Simulation summary

We ran DFT (r2SCAN) on monoclinic V3NiAl [#11] and found that its vanadium 3d density of states at the Fermi energy per eV per vanadium atom is 0.57, its nickel 3d density of states at the Fermi energy per eV per nickel atom is 0.42 and its aluminum 3p density of states at the Fermi energy per eV per aluminum atom is 0.13.